When HgBeTe2 (space group No. 122) (carriers: both) is calculated with HSE06, the valence-band Nv*K* at the HSE06 level is 1.4, the assured HSE06 complexity factor for holes is 1.4 and the min[E_VB1(k) − E_VB2(k)] for the top two valence bands near the VBM (HSE06) is 0.01 eV.

When HfMo2O8 (space group P-3m1) is calculated with HSE06, the valence-band Nv*K* at the HSE06 level is 4.6, the HSE06 hole effective mass along the lightest direction is 4.43 m₀, the largest eigenvalue of the HSE06 hole effective mass tensor is 5.59 m₀, the min[E_VB1(k) − E_VB2(k)] for the top two valence bands near the VBM (HSE06) is 0.01 eV, the assured HSE06 complexity factor for holes is 4.6 and the assured HSE06 hole DOS effective mass is 10.50 m₀.

When chalcopyrite AgAlSe2 (carriers: both) is calculated with HSE06, the valence-band Nv*K* at the HSE06 level is 1.1, the assured HSE06 complexity factor for holes is 1.1, the min[E_VB1(k) − E_VB2(k)] for the top two valence bands near the VBM (HSE06) is 0.19 eV and the average effective mass of the heavier carrier (HSE06) is 0.93 m₀.

We ran HSE06 on ZrTeSe2 (space group No. 11) (carriers: both) and found that its valence-band Nv*K* at the HSE06 level is 3.9, its assured HSE06 complexity factor for holes is 3.9, its min[E_VB1(k) − E_VB2(k)] for the top two valence bands near the VBM (HSE06) is 0.43 eV, its electron–hole directional contrast (HSE06) is 95.2 and its average effective mass of the heavier carrier (HSE06) is 0.39 m₀.

When PbRe2O8 (space group No. 164) is calculated with HSE06, the valence-band Nv*K* at the HSE06 level is 1.9, the HSE06 hole effective mass along the lightest direction is 1.97 m₀, the largest eigenvalue of the HSE06 hole effective mass tensor is 5.36 m₀, the min[E_VB1(k) − E_VB2(k)] for the top two valence bands near the VBM (HSE06) is 0.32 eV, the assured HSE06 complexity factor for holes is 1.9 and the assured HSE06 hole DOS effective mass is 3.88 m₀.

We ran HSE06 on LiRhTiO4 (space group No. 74) and found that its valence-band Nv*K* at the HSE06 level is 1.0, its HSE06 hole effective mass along the lightest direction is 1.32 m₀, its largest eigenvalue of the HSE06 hole effective mass tensor is 3.49 m₀, its min[E_VB1(k) − E_VB2(k)] for the top two valence bands near the VBM (HSE06) is 0.12 eV, its assured HSE06 complexity factor for holes is 1.0 and its assured HSE06 hole DOS effective mass is 1.87 m₀.

We ran HSE06 on Ba2ZnP2 (space group No. 72) (carriers: both) and found that its valence-band Nv*K* at the HSE06 level is 11.7, its assured HSE06 complexity factor for holes is 10.6, its min[E_VB1(k) − E_VB2(k)] for the top two valence bands near the VBM (HSE06) is 0.04 eV and its average effective mass of the heavier carrier (HSE06) is 0.55 m₀.

We ran HSE06 on Zn3InPTe3 (space group No. 160) (carriers: both) and found that its valence-band Nv*K* at the HSE06 level is 1.3, its assured HSE06 complexity factor for holes is 1.3, its min[E_VB1(k) − E_VB2(k)] for the top two valence bands near the VBM (HSE06) is 0.10 eV and its average effective mass of the heavier carrier (HSE06) is 0.39 m₀.

When Cs2KTlF6 (space group No. 225) is calculated with HSE06, the valence-band Nv*K* at the HSE06 level is 13.6, the HSE06 hole effective mass along the lightest direction is 3.17 m₀, the largest eigenvalue of the HSE06 hole effective mass tensor is 3.17 m₀, the min[E_VB1(k) − E_VB2(k)] for the top two valence bands near the VBM (HSE06) is 0.00 eV, the assured HSE06 complexity factor for holes is 13.6 and the assured HSE06 hole DOS effective mass is 18.05 m₀.

We ran HSE06 on ZrNH (space group P21/m) and found that its valence-band Nv*K* at the HSE06 level is 1.5, its HSE06 hole effective mass along the lightest direction is 0.24 m₀, its largest eigenvalue of the HSE06 hole effective mass tensor is 1.64 m₀, its min[E_VB1(k) − E_VB2(k)] for the top two valence bands near the VBM (HSE06) is 2.86 eV, its assured HSE06 complexity factor for holes is 1.5 and its assured HSE06 hole DOS effective mass is 0.59 m₀.

When Tl2(HF2)F (space group No. 71) is calculated with HSE06, the valence-band Nv*K* at the HSE06 level is 3.7, the HSE06 hole effective mass along the lightest direction is 0.67 m₀, the min[E_VB1(k) − E_VB2(k)] for the top two valence bands near the VBM (HSE06) is 0.71 eV, the assured HSE06 complexity factor for holes is 3.7, the assured HSE06 hole DOS effective mass is 3.78 m₀ and the average effective mass of holes parallel to the layers from HSE06 is 1.06 m₀.

When FeSbO2F2 (space group No. 15) is calculated with HSE06 (remark: without spin-orbit coupling), the valence-band Nv*K* at the HSE06 level is 2.9, the HSE06 hole effective mass along the lightest direction is 0.75 m₀, the largest eigenvalue of the HSE06 hole effective mass tensor is 13.75 m₀, the min[E_VB1(k) − E_VB2(k)] for the top two valence bands near the VBM (HSE06) is 0.09 eV, the assured HSE06 complexity factor for holes is 2.5 and the assured HSE06 hole DOS effective mass is 2.62 m₀.